Calculated properties

one-shot HSE06 on r2SCAN+rVV10 orbitals and geometries gives a free-standing (110) film of 6 cation layers cut from tetragonal (P42/nmc) Hf0.5Zr0.5O2 (indexed on a 3.6 × 3.6 × 5.2 Å cell, Hf and Zr in alternate planes, with 2 × (O added as a peroxide) on each face per 26 Å² cell) (remark: not checked against measurements; it may have no barrier to the lower form; only metastable; the k-mesh can miss a band edge) an electron affinity (from the bulk band edge, mean of both faces) of 3.15 eV. r2SCAN+rVV10 gives a free-standing (210) film of 4 cation layers cut from brookite (Pbca) TiO2 (indexed on a 9.2 × 5.4 × 5.1 Å cell, with 4 H2O taken up on each face per 73 Å² cell) (remark: not checked against measurements; sensitive to the arrangement of H; the k-mesh can miss a band edge) an electron affinity (from the bulk band edge, face with the higher vacuum level) of 4.66 eV and an electron affinity (from the bulk band edge, face with the lower vacuum level) of 4.28 eV. r2SCAN+rVV10 predicts that a free-standing (111) film of 10 cation layers cut from polar orthorhombic (Pca21) HfO2 (polar axis c, with 4 H2O taken up on each face and 1 × (H⁺ taken off on the positive face and H⁺ added on the negative face) per 45 Å² cell) (remark: not checked against measurements; the lowest empty level may be a vacuum state; some molecules are loosely bound and turn easily; sensitive to the arrangement of H; the k-mesh can miss a band edge) has an electron affinity (polarization's positive face) of 1.81 eV, an electron affinity (polarization's negative face) of 0.48 eV and a calculated band gap (counting any surface states) of 4.35 eV.